Calculated properties

wurtzite AlN:Si with 6.25% cation-site substitution and 2.08% of cation sites vacant for charge compensation, (0001) film at +1% biaxial strain, one quasi-random Al44Si3N48 cell, uniform polarization reversal through the layered hexagonal structure by r²SCAN+rVV10 (remark: not checked against measurements) => ΔEsw (switching barrier) 337.2 meV per formula unit, end-point energy difference of the switching path (final minus initial) at fixed dopant arrangement -0.3 meV per formula unit, half of the polarisation reversal 2P_s along the c-axis 132.0 μC cm⁻²
CuZn (Pm3̄m, #221), cleavage on the (111) plane, cut between atomic planes 0.84 Å apart, with Zn outermost on one side and Cu on the other by r²SCAN => rigid decohesion energy at an opening of 0.15 Å 0.101 J m-2, rigid decohesion energy at an opening of 0.3 Å 0.313 J m-2, rigid decohesion energy at an opening of 0.45 Å 0.583 J m-2, rigid decohesion energy at an opening of 0.6 Å 0.873 J m-2, rigid decohesion energy at an opening of 0.8 Å 1.258 J m-2, rigid decohesion energy at an opening of 1.05 Å 1.709 J m-2
rutile TiO2 with 2 Al for Ti and 1 Mo for Ti in 8 formula units, lowest arrangement found, stress-free, space group Imm2 by r²SCAN+rVV10 (remark: not checked against measurements; another form of the cell is lower in this method; functionals give different space groups) => greatest distance of any Ti atom from its ideal site 0.15 Å, greatest distance of any Al atom from its ideal site 0.03 Å
BaTiO₃ (perovskite, 8 f.u. cell, 1 Ce in place of Ti), stress-free, space group R3m, pseudocubic axes a ≤ b ≤ c by r²SCAN+rVV10 (remark: not checked against measurements; the cell is polar, so this may be a frozen ferroelectric's response; includes local shifts around the defects) => polarization estimated from nominal ionic charges 25.9 μC cm⁻²
hydroxylated hexagonal La₂O₃(0001) surface with 10.0 OH/nm², reaction O-H* + ZnEt2 → O-ZnEt* + C2H6 (first ligand exchange), 1.20 nm² cell by rev-vdW-DF2//r²SCAN+rVV10 (remark: r2SCAN+rVV10 missed its lab check on barriers) => forward reaction barrier from the adsorbed state 0.76 eV, TS energy vs. separated reactants -0.07 eV, ΔE‡_rev (adsorbed products) 1.63 eV, ΔE‡_overall, largest rise from any state to a subsequent one, desorption step included 0.76 eV
theta-Al2O3 (C2/m), F on O's site next to F on O's site, charge -1, spin 1/2, on the O site with 3 Al at a mean 1.83 Å and the O site with 3 Al at a mean 1.79 Å, about C1 symmetry, nucleus: F with 2 Al at 1.81 to 1.82 Å, part of the defect, 3.0 Å from the atom with the most spin by HSE06 (remark: in a test radical the isotropic part was over 25% off the all-electron value) => ¹⁹F isotropic hfc constant 33.1 MHz, anisotropic ¹⁹F hyperfine constant b (A∥ = a + 2b) 6.02 MHz
polar Pca2₁ phase of HfO₂ with 12.5 cat.% Ce, clamped to the polar phase's (111) plane at 0% biaxial strain, in its own lowest orientation, one quasi-random Hf28Ce4O64 cell by r²SCAN+rVV10 => effective coordination number (ECN) of Ce 6.7, average first-shell bond length of Ce 2.268 Å, effective coordination number (ECN) of Hf 6.8, average first-shell bond length of Hf 2.136 Å, effective coordination number (ECN) of O 3.4, average first-shell bond length of O 2.147 Å
Hf₂Si₂O₅N₂ glass, reaction Hf-O + NH3 → Hf-NH2 + H-O of one molecule with one Hf-O bond, at one 1.89 Å bond picked as typical, with the attacked Hf bonded to 3 O and 2 N, and the leaving O to 1 Si and 1 Hf at an angle of 157° to the bond by transition-state theory on r²SCAN+rVV10 (remark: not checked against measurements; a learned potential made the glass; the attacked bond doesn't fully break; no tunnelling or back reaction) => log10(A/s⁻¹) at 25 °C (ZPE term included in A) 13.7, log10(A/s⁻¹) at 400 °C (ZPE term included in A) 13.2, log10(A/s⁻¹) at 900 °C (ZPE term included in A) 13.0
water-induced Si-C bond scission in the SiF₃-CH₂Si(OH)₃ cluster model of SiC or SiCO in aqueous solution, 3 further explicit waters, in pure water, associative path by LC-ωPBE-D3(BJ)/SMD//B3LYP-D4 (remark: this method missed its lab check; no saddle was found, so a constrained structure stands in for it) => ΔG of TS1 for Si-O bond formation at 25 °C with respect to the separate reactants 23.8 kJ/mol
H_O (one H on an O site) in amorphous SnO₂, mean over sites by HISS (remark: a learned potential made the glass; not checked against measurements) => reaction energy per H atom for vacancy filling by H₂ gas (negative if favourable), vacancy charge 0 empty and +1 filled, EF at the conduction band minimum -0.46 eV, reaction energy per H atom for vacancy filling by H₂ gas (negative if favourable), vacancy charge +2 empty and +1 filled, EF at the conduction band minimum -0.30 eV
model of the nitrided Si(001)–SiO₂ interface, Si dangling bond (backed by three Si, a model of the Pb1 centre) with added F (charge 0; at the interface; nearest its centre are F at 0.8 Å, Si at 0.8 Å and Si at 2.7 Å) in a stack by PBEsol on HSE06 geometries (remark: atoms' shifts narrowly missed their lab check; one small model of the interface) => defect-induced ΔEB(Si 2p) (initial state, one atom 4.1 Å from the defect center, higher of 2 distinct values there) 0.01 eV, initial-state Si 2p binding energy shift due to the defect, for a single atom 4.3 Å from the defect centre 0.05 eV, initial-state Si 2p core-level shift (CLS) in binding energy due to the defect for a single atom at 4.4 Å from its centre (lower in value of 2 inequivalent sites there) -0.06 eV, defect-induced ΔEB(Si 2p) (initial state, one atom 4.4 Å from the defect center, higher of 2 distinct values there) 0.04 eV, initial-state O 1s binding energy shift due to the defect, for a single atom 4.4 Å from the defect centre -0.05 eV
TiN/o-Hf₀.₅Zr₀.₅O₂/TiN stack in short circuit ((001)-oriented Pca2_1 film, Ti-terminated (111) electrodes), 8 cation planes thick, ordered alloy, rock-salt TiN strained to fit the film, single domain, polarization counted from cubic fluorite, with Sn in place of all the outermost cations at its top interface, polarized away from the top interface by spin-polarized r²SCAN+rVV10 on geometries relaxed without spin (remark: the same calculation in HSE06 missed its lab check; an interface reacted; the film became distorted at an interface) => n-type Schottky barrier with polarisation pointing away from the interface 2.59 eV, electron barrier Φe at the interface with positive bound polarization charge 0.64 eV, p-type Schottky barrier with polarisation pointing away from the interface 1.99 eV, p-type Schottky barrier with polarisation pointing towards the interface 3.95 eV